DFT results

Formula, Symmetry, System, Functional, Remark, Result, experiment
Ca2AgO3, Aem2, -, DFT-r2SCAN, -, ρ 4.82 g cm⁻³; E_hull (compound itself excluded from the hull) 18 meV/atom; E_coh 4.81 eV/atom, -
Ti3VMoC5, R3m, -, DFT-r2SCAN, -, volume per atom 10 Å³ per atom, -
(10-17)-oriented YBiZrO5 surface, R3m, -, r2SCAN+rVV10, -, E_surf 0.8 J m-2, -
C, Fd-3m, "temperature: 300, grain: 20", "Boltzmann equation in PET-MAD, on a structure that the potential relaxed and DFT didn't", -, "average lattice thermal conductivity at 300 K from the Boltzmann transport equation with a machine-learned potential 2166.20 W m⁻¹ K⁻¹; lattice thermal conductivity along the most conductive direction at 300 K from the Boltzmann transport equation with a machine-learned potential 2166.20 W m⁻¹ K⁻¹; lattice contribution to the thermal conductivity at 300 K, minimized over direction (Boltzmann equation, ML interatomic potential) 2166.20 W m⁻¹ K⁻¹; MLIP-based Boltzmann-transport lattice thermal conductivity anisotropy (highest/lowest direction) at 300 K 1.00; directionally averaged lattice thermal conductivity κL of the isotopically pure crystal at 300 K from the phonon BTE with an ML potential 3035.01 W m⁻¹ K⁻¹; MLIP-BTE average phonon linewidth normalized by frequency at 300 K 0.00 %", thermal conductivity = 2000 W/(m K) (diamond)
monocalcium gallate, P2_1/c, -, Boltzmann equation in r2SCAN, -, "Wigner coherence term as a fraction of the total lattice thermal conductivity at 300 K (r2SCAN, Boltzmann transport) 31.79 %; ⟨Γ/ω⟩ (phonon BTE, r2SCAN, 300 K) 2.64 %", -
K3Bi2InS6, P-3m1, -, r2SCAN+rVV10, -, magnetic moment per atom 0.0 Bohr magnetons per atom, -
(10-10)-oriented CoIrAl6 surface, P-6m2, no spin, DFT-r2SCAN, -, E_surf 1.4 J m-2, -
Sc4GeAs3, Cmmm, spin-orbit: if heavy, "phonons alone in r2SCAN, at 300 K", -, "resistivity due to electron-phonon scattering at 300 K 25.33 micro-ohm cm; r2SCAN electron mean free path at 300 K, including any spin-orbit correction 13.2 nm", -
HfNb2Cu, P4_2/mmc, -, DFT-r2SCAN, -, enthalpy of formation 0.1 eV/atom, -
Ac4SbS3, I4/mmm, -, DFT-r2SCAN, -, magnetic moment per atom 0.0 Bohr magnetons per atom, -
Pd2Te3, P6_3/mmc, -, rev-vdW-DF2, -, ρ 8.43 g cm⁻³; E_hull (compound itself excluded from the hull) 10 meV/atom; electronic DOS g(EF) 0.56 per eV per atom, -
PoTe, Cmcm, -, "r2SCAN, intrinsic part, bands filled at 300 K", two meshes differ by 35, "unconventional spin Hall conductivity (r²SCAN, spin polarisation along the spin flow) 51 ħ/e S/cm", -
BiZn(OH)Te2·3H2O, Cm, -, optB86b-vdW, -, volume per atom 15 Å³ per atom, -
FeCo3Ni4, P4/mmm, -, DFT-r2SCAN, -, modulus of rigidity 89 GPa; Young modulus 235 GPa, -
CrH2, R-3m, -, HSE06+D3, -, enthalpy of formation 0.0 eV/atom, -
Li2Te, P63/mmc, -, DFT-HSE06, -, calculated band-gap energy 2.8 eV, -
GaAl3P2S3, P2_1, -, r2SCANh, -, enthalpy of formation -1.0 eV/atom, -
Sr3NiO4, I4/mmm, -, r2SCAN+rVV10, -, magnetic moment per atom 0.0 Bohr magnetons per atom, -
BiScO4, I-4m2, -, G0W0@r2SCAN (with r2SCAN's spin-orbit coupling added), -, calculated direct QP gap (G₀W₀+SOC) 3.39 eV; calculated G0W0+SOC direct–fundamental gap difference 0.35 eV, -
K4Ba2Y2Se6IBr, Pm, -, DFT-r2SCAN, -, ρ 4.00 g cm⁻³; E_hull (compound itself excluded from the hull) 63 meV/atom; E_coh 4.12 eV/atom, -
pyrite-type tin(IV) oxide, Pa-3, -, DFT-r2SCAN, -, "r2SCAN-BTE phonon thermal conductivity at 300 K, maximised over all directions 19.92 W m⁻¹ K⁻¹", -
MgHg4Se5, I-4m2, -, r2SCAN+rVV10, -, volume per atom 28 Å³ per atom, -
Be2GeSiN4, Pc, -, DFT-r2SCAN, -, "κL along a at 300 K (BTE, r2SCAN) 76.85 W m⁻¹ K⁻¹; b-axis κl at T = 300 K obtained by solving the BTE with the r²SCAN functional 74.15 W m⁻¹ K⁻¹; c-axis phonon thermal conductivity κph at T = 300 K (Boltzmann transport equation, r²SCAN meta-GGA) 74.71 W m⁻¹ K⁻¹; phonon MFP at 50% of cumulative κL at 300 K from the Boltzmann transport equation with r2SCAN 290.2 nm; average LTC at 300 K excluding isotope scattering, from r2SCAN Boltzmann transport calculations 84.73 W m⁻¹ K⁻¹; Γ_4ph/Γ_total of heat-carrying phonons at 300 K (r2SCAN, BTE) 1.0 %", -
KHI2, Pmn2_1, -, r2SCANh, -, enthalpy of formation -0.9 eV/atom, -